According to r2SCAN meta-GGA, CaAg4In2 intermetallic in R-3m, rhombohedral has an ε″ (interband, 0.5 eV) of 93, an ε″ (interband, 0.75 eV) of 61, an ε″ (interband, 1 eV) of 45, an ε″ (interband, 1.25 eV) of 26, an ε″ (interband, 1.5 eV) of 18 and an ε″ (interband, 2 eV) of 8.1.

At the r2SCAN meta-GGA level, Ni3PtSi4 in Pmm2 shows an ε″ (interband, 3 eV) of 15 and an ε″ (interband, 5 eV) of 13.